Relaxed structures from a DFT study of Si on Ga's site at the Ga core of the 30° Shockley partial in GaSb (F-43m)

They can include metastable forms and reference structures, such as a clean host or a free molecule. Learned potentials proposed many of the starting structures, and made any amorphous part.

The defect in the dipole's cell (Ga287Sb288Si, charge +1), relaxed in r2SCAN:
576
Lattice="23.1983 -21.2788 1.0439 21.9976 21.2788 -0.9209 0 0 17.3492" pbc="T T T"
Sb 13.517 10.177 -0.389
Ga 31.075 11.063 -0.315
Sb 18.605 6.637 -0.199
Sb 26.126 6.626 -0.166
Ga 21.115 7.512 -0.165
Ga 28.619 7.508 -0.226
Sb 21.086 10.167 -0.178
Sb 28.591 10.157 -0.228
Ga 23.592 11.047 -0.172
Ga 16.042 11.051 -0.25
Sb 16.071 13.717 -0.222
Ga 26.093 14.587 -0.165
Ga 18.672 3.984 -0.128
Ga 26.196 3.975 -0.111
Sb 23.593 13.703 -0.134
Ga 18.595 14.593 -0.145
Sb 26.119 17.243 -0.085
Sb 18.66 17.252 -0.056
Ga 23.831 0.433 0.049
Ga 21.182 18.153 -0.027
Sb 14.02 -0.484 0.148
Ga 16.464 0.449 0.057
Ga 14.038 -3.146 0.304
Ga 29.071 -3.095 0.262
Sb 31.691 -7.505 0.431
Sb 34.207 -3.886 0.425
Ga 11.611 -6.828 0.501
Ga 34.209 -6.578 0.536
Sb 11.629 -4.215 0.508
Sb 9.08 -7.585 0.64
Ga 6.608 -3.134 0.772
Ga 36.734 -3.061 0.943
Sb 6.648 -0.456 0.934
Ga 4.212 0.479 1.047
Sb 44.592 -0.458 1.181
Ga 42.121 0.454 1.243
Sb 4.567 3.12 1.306
Ga 7.123 3.986 1.375
Sb 36.921 -0.38 1.462
Sb 7.181 6.648 1.479
Ga 37.337 4.04 1.63
Sb 37.346 6.683 1.66
Ga 9.717 7.496 1.692
Sb 12.36 3.042 1.83
Sb 34.822 3.211 1.849
Ga 32.357 7.564 1.793
Sb 32.343 10.201 1.824
Ga 12.257 11.09 1.753
Ga 14.866 3.974 1.948
Sb 14.812 6.634 1.862
Sb 29.882 6.643 1.934
Sb 17.311 10.176 1.933
Ga 27.339 11.038 1.949
Sb 10.367 -0.676 2.002
Ga 29.933 3.992 1.999
Sb 22.372 6.626 2.014
Ga 17.329 7.516 1.955
Ga 24.872 7.507 2.004
Sb 24.841 10.159 1.993
Ga 19.827 11.052 1.989
Sb 19.841 13.711 2.028
Sb 27.331 13.688 1.984
Ga 22.351 14.596 2.046
Sb 32.561 -0.404 2.137
Sb 19.941 3.092 2.065
Sb 27.456 3.091 2.062
Ga 22.442 3.973 2.075
Sb 22.401 17.253 2.135
Ga 24.908 18.151 2.112
Sb 25.135 -0.454 2.208
Ga 20.099 0.443 2.241
Ga 27.624 0.44 2.161
Ga 22.773 -17.261 2.349
Sb 17.612 -0.45 2.287
Ga 12.736 0.435 2.261
Sb 20.268 -18.162 2.383
Sb 22.838 -14.606 2.429
Ga 25.35 -13.72 2.441
Ga 22.832 -6.641 2.44
Sb 22.772 -3.987 2.369
Ga 17.756 -3.103 2.395
Ga 25.274 -3.106 2.373
Ga 17.848 -13.716 2.496
Sb 17.851 -11.065 2.52
Sb 25.375 -11.061 2.473
Ga 20.352 -10.179 2.473
Ga 27.892 -10.18 2.52
Sb 20.33 -7.526 2.455
Sb 27.889 -7.516 2.493
Ga 15.316 -6.662 2.535
Sb 15.274 -4.008 2.482
Sb 30.369 -3.956 2.479
Ga 32.895 -3.056 2.548
Ga 30.407 -6.627 2.575
Ga 10.337 -3.265 2.614
Si 34.825 0.728 2.638
Sb 32.942 -11.101 2.685
Ga 12.85 -10.22 2.66
Sb 12.836 -7.579 2.693
Sb 35.479 -7.507 2.739
Ga 7.826 -6.717 2.826
Sb 7.841 -4.074 2.887
Ga 38.011 -6.66 2.978
Ga 8.11 0.449 2.993
Sb 38.067 -3.992 3.071
Ga 40.618 -3.13 3.165
Sb 3.046 -0.46 3.22
Ga 0.573 0.457 3.286
Sb 40.889 -0.473 3.395
Ga 38.441 0.423 3.542
Sb 8.432 3.065 3.53
Sb 38.557 3.102 3.75
Ga 36.114 7.563 3.848
Ga 10.999 3.881 3.923
Sb 10.995 6.572 3.893
Ga 33.596 4.176 4.01
Sb 33.592 6.78 3.972
Ga 13.515 7.497 4.004
Sb 13.517 10.177 3.951
Ga 31.093 11.052 4.02
Sb 18.597 6.63 4.141
Ga 28.629 7.523 4.11
Sb 28.597 10.171 4.108
Ga 16.039 11.06 4.089
Sb 16.06 13.728 4.121
Sb 16.151 3.089 4.16
Sb 31.185 3.107 4.159
Ga 18.665 3.974 4.214
Ga 26.198 3.975 4.227
Sb 26.137 6.628 4.169
Ga 21.108 7.509 4.175
Sb 21.086 10.166 4.159
Ga 23.592 11.05 4.165
Sb 23.603 13.707 4.202
Ga 18.585 14.596 4.2
Ga 26.107 14.594 4.171
Sb 26.155 17.253 4.249
Ga 31.276 0.437 4.32
Sb 23.71 3.088 4.254
Sb 18.638 17.255 4.297
Ga 21.158 18.152 4.318
Sb 28.815 -0.455 4.38
Sb 21.396 -0.45 4.395
Ga 16.294 0.444 4.426
Ga 23.882 0.438 4.37
Sb 24 -18.16 4.512
Ga 26.523 -17.261 4.526
Ga 21.512 -3.102 4.528
Sb 13.793 -0.478 4.543
Ga 19.044 -17.261 4.574
Sb 19.09 -14.607 4.646
Sb 26.597 -14.604 4.614
Ga 21.591 -13.719 4.607
Sb 21.604 -11.063 4.638
Ga 24.111 -10.18 4.637
Sb 24.093 -7.525 4.618
Ga 19.079 -6.644 4.625
Ga 26.604 -6.648 4.646
Sb 19.021 -3.992 4.561
Sb 26.547 -3.993 4.565
Ga 14.011 -3.127 4.645
Ga 29.053 -3.099 4.611
Ga 29.121 -13.726 4.68
Sb 29.158 -11.061 4.703
Ga 16.608 -10.181 4.7
Sb 16.585 -7.533 4.689
Sb 14.121 -11.085 4.794
Ga 31.684 -10.183 4.825
Sb 31.7 -7.503 4.77
Ga 11.548 -6.653 4.847
Sb 34.258 -3.894 4.779
Ga 34.222 -6.583 4.871
Sb 11.523 -3.983 4.861
Sb 9.074 -7.579 4.977
Ga 6.668 -3.146 5.103
Ga 36.822 -3.097 5.249
Sb 6.913 -0.48 5.21
Ga 34.911 0.708 5.165
Ga 4.413 0.451 5.337
Sb 44.504 -0.458 5.553
Ga 42.027 0.452 5.637
Sb 4.594 3.109 5.632
Sb 37.178 -0.47 5.685
Ga 7.138 3.978 5.694
Sb 7.192 6.643 5.803
Ga 37.352 4.077 5.926
Sb 37.367 6.71 5.995
Ga 9.724 7.496 6.022
Sb 34.882 3.203 6.065
Ga 12.256 11.092 6.091
Sb 12.321 3.024 6.188
Sb 14.798 6.617 6.205
Ga 32.353 7.571 6.182
Sb 32.342 10.207 6.183
Ga 14.847 3.95 6.293
Ga 29.921 3.997 6.312
Sb 22.375 6.626 6.349
Sb 29.876 6.647 6.275
Ga 17.319 7.507 6.293
Ga 24.875 7.505 6.337
Sb 17.307 10.169 6.267
Sb 24.84 10.158 6.329
Ga 19.825 11.046 6.325
Ga 27.337 11.034 6.29
Sb 27.325 13.683 6.329
Sb 32.755 -0.38 6.391
Sb 19.947 3.093 6.401
Sb 27.448 3.09 6.404
Ga 22.446 3.973 6.412
Sb 19.844 13.705 6.361
Ga 22.354 14.594 6.378
Ga 24.916 18.156 6.436
Ga 20.125 0.444 6.537
Ga 27.581 0.439 6.545
Sb 22.409 17.252 6.461
Sb 17.646 -0.455 6.558
Sb 25.104 -0.456 6.572
Sb 20.252 -18.164 6.73
Ga 22.762 -17.262 6.693
Sb 22.77 -3.987 6.712
Ga 17.758 -3.107 6.718
Ga 25.27 -3.107 6.714
Sb 22.83 -14.607 6.77
Ga 17.863 -13.699 6.829
Ga 25.342 -13.716 6.781
Sb 25.372 -11.058 6.81
Ga 20.357 -10.172 6.813
Sb 20.33 -7.521 6.799
Sb 27.89 -7.516 6.829
Ga 22.832 -6.641 6.781
Sb 15.278 -4.013 6.801
Sb 30.379 -3.957 6.809
Ga 12.569 0.419 6.763
Sb 17.858 -11.052 6.861
Ga 27.89 -10.178 6.86
Ga 15.322 -6.665 6.86
Ga 30.409 -6.625 6.909
Ga 32.894 -3.022 6.852
Sb 32.944 -11.102 7.021
Ga 12.851 -10.224 6.962
Sb 12.84 -7.584 6.957
Sb 35.474 -7.506 7.084
Ga 10.307 -3.261 7.14
Ga 7.82 -6.728 7.171
Ga 38.003 -6.655 7.333
Sb 7.817 -4.088 7.26
Sb 38.048 -3.99 7.445
Ga 40.589 -3.115 7.52
Sb 3.101 -0.453 7.48
Ga 7.935 0.475 7.5
Ga 0.626 0.457 7.564
Sb 10.289 -0.669 7.752
Sb 40.749 -0.449 7.792
Sb 8.392 3.087 7.887
Ga 38.266 0.498 7.95
Sb 38.511 3.152 8.09
Sb 10.984 6.579 8.235
Ga 36.111 7.571 8.185
Ga 10.976 3.893 8.272
Ga 33.634 4.001 8.301
Sb 33.631 6.659 8.299
Ga 13.509 7.499 8.343
Sb 13.517 10.177 8.287
Sb 28.591 10.158 8.447
Ga 16.042 11.051 8.426
Ga 31.076 11.062 8.36
Ga 31.409 0.485 8.549
Sb 16.17 3.087 8.496
Sb 31.169 3.124 8.48
Ga 18.672 3.985 8.548
Sb 18.604 6.639 8.477
Sb 26.127 6.625 8.509
Ga 21.115 7.513 8.511
Ga 28.62 7.508 8.453
Sb 21.085 10.168 8.498
Ga 23.591 11.048 8.504
Sb 16.07 13.717 8.456
Sb 23.591 13.704 8.542
Ga 18.592 14.595 8.53
Ga 26.091 14.588 8.511
Sb 23.706 3.085 8.595
Ga 26.195 3.974 8.568
Sb 26.117 17.243 8.591
Sb 18.657 17.254 8.621
Ga 21.179 18.154 8.648
Sb 21.344 -0.45 8.745
Sb 28.919 -0.448 8.681
Ga 16.464 0.449 8.733
Ga 23.833 0.433 8.722
Sb 24.011 -18.161 8.841
Sb 14.021 -0.483 8.824
Ga 19.022 -17.261 8.918
Ga 26.533 -17.264 8.852
Sb 26.602 -14.608 8.942
Ga 21.585 -13.72 8.948
Sb 19.006 -3.988 8.9
Sb 26.556 -3.986 8.9
Ga 21.499 -3.102 8.866
Ga 29.065 -3.097 8.939
Sb 19.082 -14.605 8.986
Ga 29.128 -13.738 9.011
Sb 21.606 -11.064 8.977
Sb 29.159 -11.07 9.038
Ga 16.597 -10.183 9.039
Ga 24.112 -10.179 8.976
Sb 16.569 -7.532 9.03
Sb 24.099 -7.523 8.955
Ga 19.065 -6.641 8.965
Ga 26.609 -6.643 8.981
Ga 14.039 -3.146 8.979
Sb 14.098 -11.061 9.133
Sb 31.692 -7.506 9.108
Sb 34.229 -3.88 9.109
Ga 31.682 -10.185 9.161
Ga 11.611 -6.828 9.175
Ga 34.209 -6.568 9.21
Sb 11.629 -4.215 9.183
Sb 9.081 -7.585 9.314
Ga 6.607 -3.135 9.448
Ga 36.773 -3.04 9.606
Sb 6.645 -0.457 9.61
Ga 4.208 0.478 9.723
Sb 44.585 -0.457 9.854
Ga 42.11 0.45 9.919
Sb 4.565 3.119 9.982
Sb 36.935 -0.395 10.086
Ga 7.122 3.986 10.05
Sb 7.18 6.648 10.154
Ga 37.316 4.065 10.301
Sb 37.358 6.7 10.334
Ga 9.716 7.496 10.366
Ga 12.255 11.094 10.428
Sb 12.36 3.043 10.505
Sb 34.834 3.219 10.499
Sb 14.811 6.634 10.537
Ga 32.362 7.56 10.469
Sb 32.345 10.198 10.498
Ga 14.866 3.974 10.623
Sb 29.887 6.637 10.608
Ga 17.328 7.518 10.631
Sb 17.31 10.178 10.61
Ga 27.34 11.038 10.625
Sb 10.366 -0.677 10.678
Sb 19.942 3.092 10.741
Sb 27.461 3.089 10.736
Ga 29.941 3.984 10.679
Sb 22.373 6.625 10.689
Ga 24.874 7.506 10.679
Sb 24.842 10.159 10.668
Ga 19.826 11.054 10.664
Sb 19.838 13.713 10.704
Sb 27.332 13.688 10.659
Ga 22.349 14.597 10.722
Sb 32.522 -0.438 10.797
Ga 27.625 0.437 10.835
Ga 22.443 3.972 10.751
Sb 22.397 17.254 10.811
Ga 24.905 18.151 10.788
Sb 25.136 -0.455 10.881
Ga 12.736 0.435 10.936
Ga 20.103 0.443 10.916
Ga 22.767 -17.265 11.024
Sb 22.772 -3.986 11.043
Ga 25.274 -3.106 11.047
Sb 17.615 -0.45 10.963
Sb 20.261 -18.165 11.058
Sb 22.835 -14.61 11.104
Ga 25.346 -13.725 11.116
Sb 25.37 -11.067 11.147
Ga 20.355 -10.174 11.147
Sb 20.332 -7.522 11.13
Ga 22.833 -6.64 11.114
Ga 17.757 -3.103 11.07
Ga 17.853 -13.703 11.17
Sb 17.856 -11.055 11.195
Ga 27.885 -10.189 11.194
Sb 27.877 -7.53 11.167
Ga 15.317 -6.661 11.21
Ga 30.392 -6.643 11.249
Sb 15.276 -4.007 11.156
Sb 30.352 -3.982 11.15
Ga 32.859 -3.057 11.201
Ga 12.851 -10.219 11.335
Ga 10.337 -3.266 11.289
Ga 34.809 0.705 11.324
Sb 32.941 -11.101 11.359
Sb 12.837 -7.578 11.368
Sb 35.477 -7.504 11.414
Ga 7.828 -6.72 11.502
Sb 7.842 -4.076 11.562
Ga 38.009 -6.657 11.657
Sb 38.064 -3.994 11.747
Ga 8.109 0.449 11.668
Ga 40.612 -3.127 11.843
Sb 3.039 -0.459 11.896
Ga 0.563 0.456 11.963
Sb 40.886 -0.472 12.077
Ga 38.425 0.4 12.18
Sb 8.432 3.065 12.204
Sb 38.54 3.089 12.408
Ga 36.112 7.566 12.519
Ga 10.999 3.881 12.597
Sb 10.995 6.573 12.568
Sb 13.517 10.179 12.625
Ga 33.62 4.174 12.654
Sb 33.593 6.779 12.652
Ga 13.515 7.499 12.679
Ga 31.097 11.044 12.697
Sb 16.151 3.089 12.835
Sb 31.207 3.093 12.826
Sb 18.598 6.63 12.815
Sb 26.141 6.626 12.843
Ga 21.109 7.509 12.849
Ga 28.633 7.52 12.783
Sb 21.086 10.166 12.833
Sb 28.598 10.169 12.782
Ga 23.593 11.05 12.84
Ga 16.038 11.063 12.767
Sb 16.057 13.733 12.801
Ga 26.107 14.594 12.845
Sb 23.714 3.087 12.929
Ga 18.665 3.974 12.889
Ga 26.202 3.972 12.901
Sb 23.603 13.707 12.876
Ga 18.582 14.598 12.877
Sb 26.155 17.253 12.923
Ga 23.89 0.437 13.048
Ga 31.27 0.414 12.97
Sb 18.633 17.257 12.975
Ga 21.154 18.153 12.995
Sb 28.807 -0.457 13.06
Sb 21.403 -0.449 13.072
Ga 16.296 0.444 13.101
Sb 23.995 -18.161 13.187
Ga 19.023 -17.267 13.246
Ga 26.519 -17.263 13.202
Sb 19.023 -3.991 13.236
Sb 26.543 -3.997 13.24
Ga 21.514 -3.101 13.203
Sb 13.794 -0.478 13.218
Sb 19.087 -14.611 13.318
Sb 26.595 -14.606 13.289
Ga 21.587 -13.722 13.282
Sb 21.601 -11.065 13.313
Ga 24.108 -10.183 13.312
Sb 24.09 -7.527 13.293
Ga 26.6 -6.652 13.32
Ga 19.08 -6.643 13.301
Ga 14.011 -3.128 13.32
Ga 29.046 -3.102 13.278
Ga 29.119 -13.728 13.355
Sb 29.156 -11.063 13.377
Ga 16.609 -10.178 13.375
Sb 16.586 -7.531 13.365
Sb 31.697 -7.506 13.442
Sb 34.245 -3.884 13.438
Sb 14.122 -11.082 13.469
Ga 31.682 -10.184 13.5
Ga 11.549 -6.654 13.523
Ga 34.216 -6.571 13.541
Sb 11.524 -3.984 13.536
Sb 9.076 -7.584 13.653
Ga 6.668 -3.147 13.778
Ga 34.896 0.697 13.833
Ga 36.811 -3.086 13.919
Sb 6.912 -0.48 13.884
Ga 4.412 0.451 14.011
Sb 44.496 -0.458 14.235
Ga 42.015 0.451 14.317
Sb 4.594 3.109 14.307
Sb 37.171 -0.466 14.359
Ga 7.137 3.978 14.368
Sb 7.191 6.643 14.478
Ga 37.343 4.072 14.586
Sb 34.879 3.192 14.735
Sb 37.367 6.705 14.664
Ga 9.724 7.497 14.697
Ga 12.255 11.096 14.765
Sb 12.321 3.024 14.862
Sb 14.799 6.617 14.879
Sb 29.879 6.643 14.948
Ga 32.358 7.561 14.862
Sb 17.308 10.168 14.942
Sb 32.345 10.199 14.865
Ga 14.847 3.95 14.967
Ga 29.93 3.993 14.965
Sb 22.376 6.626 15.022
Ga 17.319 7.506 14.967
Ga 24.875 7.505 15.009
Sb 24.84 10.157 15.003
Ga 19.825 11.046 14.999
Ga 27.338 11.033 14.963
Sb 19.845 13.704 15.034
Sb 27.326 13.682 15.002
Sb 32.748 -0.381 15.067
Sb 19.948 3.092 15.075
Sb 27.455 3.09 15.078
Ga 22.447 3.973 15.086
Ga 22.355 14.594 15.053
Sb 22.41 17.251 15.135
Ga 24.917 18.156 15.11
Sb 17.647 -0.455 15.232
Ga 20.127 0.443 15.211
Ga 27.591 0.438 15.226
Sb 25.111 -0.456 15.255
Sb 20.245 -18.164 15.401
Ga 22.756 -17.264 15.368
Sb 22.828 -14.608 15.445
Sb 22.771 -3.987 15.388
Ga 17.759 -3.108 15.393
Ga 25.272 -3.107 15.39
Ga 12.569 0.419 15.437
Ga 17.861 -13.7 15.5
Ga 25.339 -13.717 15.456
Sb 17.858 -11.053 15.535
Sb 25.37 -11.059 15.485
Ga 20.357 -10.173 15.488
Ga 27.888 -10.18 15.534
Sb 20.33 -7.521 15.474
Sb 27.887 -7.519 15.503
Ga 15.322 -6.666 15.536
Ga 22.832 -6.641 15.456
Sb 15.278 -4.013 15.476
Sb 30.371 -3.962 15.478
Ga 32.879 -3.017 15.511
Ga 12.851 -10.226 15.638
Sb 12.84 -7.586 15.634
Ga 30.405 -6.628 15.58
Sb 32.943 -11.101 15.696
Sb 35.472 -7.501 15.754
Ga 7.821 -6.729 15.844
Ga 10.307 -3.261 15.814
Sb 7.818 -4.089 15.934
Ga 37.998 -6.644 16.013
Sb 38.036 -3.973 16.122
Ga 40.584 -3.114 16.198
Sb 3.102 -0.453 16.155
Ga 0.628 0.458 16.238
Ga 7.936 0.475 16.173
Sb 10.289 -0.669 16.425
Sb 40.739 -0.449 16.488
Ga 38.25 0.506 16.603
Sb 8.393 3.087 16.561
Sb 38.509 3.153 16.754
Ga 10.976 3.892 16.947
Ga 33.634 3.982 16.948
Sb 10.985 6.579 16.909
Ga 36.113 7.564 16.854
Sb 33.636 6.645 16.989
Ga 13.509 7.499 17.017
Ga 31.425 0.499 17.203
Sb 16.17 3.086 17.17
Sb 31.163 3.132 17.152
Sb 23.706 3.085 17.269
Sb 21.343 -0.451 17.421
Sb 28.937 -0.445 17.372
Sb 24.011 -18.16 17.514
Ga 26.533 -17.263 17.526
Ga 21.499 -3.102 17.541
Ga 19.026 -17.262 17.592
Sb 26.602 -14.607 17.616
Ga 21.585 -13.72 17.623
Sb 24.101 -7.522 17.63
Ga 19.064 -6.643 17.64
Sb 19.005 -3.989 17.576
Sb 26.56 -3.983 17.577
Sb 19.08 -14.607 17.659
Ga 29.129 -13.737 17.686
Sb 21.606 -11.064 17.651
Sb 29.159 -11.069 17.712
Ga 16.596 -10.186 17.713
Ga 24.113 -10.178 17.651
Sb 16.569 -7.535 17.706
Ga 26.612 -6.641 17.656
Sb 14.098 -11.067 17.809
Ga 31.682 -10.186 17.837
